Within RPBE at r²SCAN's lattice, the Ca_Hf–N_O complex in m-hafnium oxide (charge +2, at a 3-fold site of O, C1 symmetry) is found to have an average N–O bond length over 2 bonds to the defect N of 1.381 Å. Within PBEsol at r²SCAN's lattice, N_O in ordered Hf0.5Zr0.5O2 (Pc, no. 7) (polar orthorhombic phase, Hf and Zr in alternate (001) planes, charge +3, at a 3-fold site of O, C1 symmetry) (remark: the structure may be metastable in r2SCAN) is found to have an average N–O bond length over 2 bonds to the defect N of 1.443 Å. N_i in monoclinic zirconia (charge +1, C1 symmetry) was studied in RPBE at r²SCAN's lattice, where its average N–O bond length over 2 bonds to the defect N equals 1.490 Å. Within RPBE at r²SCAN's lattice, the N_O–v_La complex in rhombohedral lanthanum aluminate (charge +2, C1 symmetry) (remark: the structure may be metastable in r2SCAN; further local modes may be missing) is found to have an average N–O bond length over 2 bonds to the defect N of 1.307 Å. Within PBEsol at r²SCAN's lattice, the N_O–Zn_Ga complex in IGZO (InGaZnO4) (P2/m, no. 10) (Ga and Zn ordered in rows, charge +3, C1 symmetry) is found to have an average N–O bond length over 2 bonds to the defect N of 1.357 Å. The N_O–v_In complex in cubic indium oxide (charge +2, C1 symmetry) was studied in HSE06 at r²SCAN's lattice (remark: the defect has a further local mode, which wasn't calculated), where its average N–O bond length over 2 bonds to the defect N equals 1.245 Å. Within RPBE at r²SCAN's lattice, the N_O–Na_Mg complex in periclase (magnesium oxide) (charge +3, C1 symmetry) is found to have an average N–O bond length over 2 bonds to the defect N of 1.417 Å.